W(CH3)6 on Si-terminated tetragonal WSi2(112) with 18.5 preadsorbed W atoms per nm² (supercell area of 1.24 nm²) was studied in rev-vdW-DF2 (remark: an adsorbed state may be short-lived; it may split as it lands; the layer is metastable), where its shortest W_ads–W_surf distance equals 2.72 Å, its closest C(ads)–W(surf) contact equals 2.18 Å, its closest H(ads)–W(surf) contact equals 2.01 Å, its longest W–C bond in the adsorbed species equals 2.54 Å, its longest C–H bond in the adsorbed species equals 1.17 Å and its longest W–H bond in the adsorbed species equals 2.09 Å.